First-principles data

crystal	system	method	remark	result	measured
C49 zirconium disilicide (010) on monoclinic arsenic telluride (201)	-	r2SCAN+rVV10 with HSE06 band edges	this method failed a lab check: a barrier's change between two metals on one substrate	n-type SBH 0.30 eV; p-type SBH 0.37 eV	-
PbSn<sub>x</sub>Ti<sub>1−x</sub>O<sub>3</sub> (x = 0.25)/Ba<sub>x</sub>Pb<sub>1−x</sub>TiO<sub>3</sub> (x = 0.5) heterojunction, pseudomorphic on SrTiO<sub>3</sub>(001)	-	a dielectric-dependent hybrid with spin–orbit coupling	this method failed a lab check: barrier for electrons	conduction band offset E<sub>c</sub>(Ba<sub>0.5</sub>Pb<sub>0.5</sub>TiO<sub>3</sub>) − E<sub>c</sub>(PbSn<sub>0.25</sub>Ti<sub>0.75</sub>O<sub>3</sub>) -0.077 eV	-
cubic Cu<sub>3</sub>Au(110)/rhombohedral RbHoSe<sub>2</sub>(10-14) stack	-	r2SCAN+rVV10	-	minimum interfacial distance 2.41 Å; interface dipole potential step ΔV 1.52 eV	-
crystalline HfTa–zirconia interface, with 7 interfacial O atoms per nm²	-	r2SCAN with HSE06 band edges	a learned potential made the glass; doubtful	p-type SBH 4.294 eV	-
cubic LaPd<sub>3</sub>(100) on scheelite-type hafnium germanate (001)	-	r2SCAN+rVV10 with HSE06 band edges	this method failed a lab check: a barrier's change between two metals on one substrate	n-type SBH 1.05 eV; p-type SBH 5.19 eV	-
orthorhombic platinum silicide (011)/monoclinic boron carbide (010) stack	-	r2SCAN+rVV10	-	minimum interfacial distance 1.88 Å	-
Pm-3m SrZrO3(100) on P4mm BaTiO3(100)	-	r2SCAN+rVV10	-	separation work 3.17 J/m²; minimum interfacial distance 1.91 Å; interface dipole potential step ΔV -2.47 eV	-
P63/mmc Ti3Al(0001) on R-3c AlF3(10-11)	-	r2SCAN+rVV10	this method failed a lab check: work of separation	separation work 1.64 J/m²	-
cubic LaPb<sub>3</sub>(100)/orthorhombic antimony trisulfide (100) stack	-	r2SCAN+rVV10	this method failed a lab check: work of separation	separation work 1.12 J/m²	-
substitutional Ge on the Si site at the C49-TiSi<sub>2</sub>(010)/Si(001) interface	1.69×10¹⁴ per cm²	DFT (r2SCAN)	the contact is strongly strained; an idealized interface; this method failed its lab check	dopant segregation energy (interface minus Si bulk) -0.15 eV; dopant segregation energy, C49-TiSi<sub>2</sub> bulk to interface -0.49 eV; E<sub>bulk</sub>(impurity in C49-TiSi<sub>2</sub>) − E<sub>bulk</sub>(impurity in Si) 0.35 eV	-
P-62m Pd2Ge(10-10) on R-3m SrZrN2(10-14)	-	r2SCAN+rVV10 with HSE06 band edges	this method failed a lab check: a barrier's change between two metals on one substrate	n-type SBH -0.08 eV; p-type SBH 1.23 eV	-
monoclinic gallium oxide (100)/cubic gallium arsenide (110) stack	-	r2SCAN+rVV10 with HSE06 band edges	this method missed its lab check	valence band offset E<sub>v</sub>(Ga<sub>2</sub>O<sub>3</sub>) − E<sub>v</sub>(GaAs) -2.53 eV; conduction band offset E<sub>c</sub>(Ga<sub>2</sub>O<sub>3</sub>) − E<sub>c</sub>(GaAs) 0.33 eV	the interface of GaAs with Ga2O3: valence band offset 2.6 eV (GaAs's edge is the higher, film, oxide grown by MBE, internal photoemission), conduction band offset 0.8 eV (Ga2O3's edge is the higher, film, oxide grown by MBE, internal photoemission)
NiSi(010)/Si(001) junction with W replacing Ni at the interface	1.69×10¹⁴ per cm²	hybrid DFT (HSE06)	an idealized interface; the same calculation in r2SCAN failed its lab check	energy at the Ni site in the second atomic layer of NiSi relative to the main interface site 0.00 eV; E(Ni site, bulk NiSi) − E(main interface site) 0.66 eV	-
germanium(100)/ZrPd<sub>3</sub> interface	-	r2SCAN with HSE06 band edges	this method failed its lab check	n-type SBH 0.58 eV; p-type SBH 0.07 eV	-
V<sub>3</sub>Ba–hafnium oxide interface	-	DFT (r2SCAN)	a learned potential made the glass	work function Φ of the detached electrode 2.465 eV; work per unit area to separate the interface without relaxation 2.374 J/m²	-
hexagonal tantalum diboride (10-11) on rock-salt nickel oxide (100)	-	r2SCAN+rVV10 with HSE06 band edges	this method failed a lab check: a barrier's change between two metals on one substrate	n-type SBH 2.68 eV; p-type SBH 1.94 eV	-
P-6m2 MoC(10-11) on Pnma CuSbS2(001)	-	r2SCAN+rVV10 with HSE06 band edges	this method failed a lab check: a barrier's change between two metals on one substrate	n-type SBH 0.87 eV; p-type SBH 0.77 eV	-
Fm-3m ThN(100) on Fd-3m MgAl2O4(100)	-	r2SCAN+rVV10	-	minimum interfacial distance 1.97 Å	-
Cc Ga2S3(010) on R-3m AgScO2(11-20)	-	r2SCAN+rVV10 with HSE06 band edges	-	valence band offset E<sub>v</sub>(Ga<sub>2</sub>S<sub>3</sub>) − E<sub>v</sub>(AgScO<sub>2</sub>) 1.17 eV; conduction band offset E<sub>c</sub>(Ga<sub>2</sub>S<sub>3</sub>) − E<sub>c</sub>(AgScO<sub>2</sub>) 0.62 eV	-
La2Ni3 on GaN(0001)	-	r2SCAN with HSE06 band edges	this method failed its lab check	n-type SBH 0.59 eV; p-type SBH 2.56 eV	-
In0.25Al0.5Ga0.25N/Al0.6875Ga0.3125N on GaN(0001)	-	HSE06 with spin–orbit coupling	-	conduction band offset E<sub>c</sub>(Al<sub>0.6875</sub>Ga<sub>0.3125</sub>N) − E<sub>c</sub>(In<sub>0.25</sub>Al<sub>0.5</sub>Ga<sub>0.25</sub>N) 1.010 eV; calculated bandgap of In<sub>0.25</sub>Al<sub>0.5</sub>Ga<sub>0.25</sub>N 2.932 eV; calculated bandgap of Al<sub>0.6875</sub>Ga<sub>0.3125</sub>N 4.447 eV	-
2H-AgAlO<sub>2</sub>(10-10)/rhombohedral NaScO<sub>2</sub>(10-11) stack	-	r2SCAN+rVV10	-	separation work 0.54 J/m²; minimum interfacial distance 2.19 Å; interface dipole potential step ΔV 1.09 eV	-
rhombohedral molybdenum disulfide (0001)/trigonal GST(0001) stack	-	r2SCAN+rVV10	-	separation work 0.28 J/m²; minimum interfacial distance 3.55 Å; interface dipole potential step ΔV 0.20 eV	-
Fm-3m ErAs(100) on F-43m SiC(110)	-	r2SCAN+rVV10	this method failed a lab check: work of separation	separation work 1.30 J/m²	-